crystal  symmetry  theory  magnetic moment [Bohr magnetons per atom]
LiBaAs  P-6m2  r²SCAN  0.00